[r2SCAN+rVV10] HfF4 surface with (100) orientation, top Hf atom (originally bonded to 6 F) carrying 1 NH2 (the surface has 1 F fewer), 1.52 nm² surface cell: net Bader charge on the Hf atom = 2.86 e, overall QTAIM (Bader) charge of the ligands = -0.56 e, outward movement of the Hf atom = 0.02 Å, shortest Hf–surface bond length = 2.00 Å, number of bonds still linking the Hf atom to the surface = 4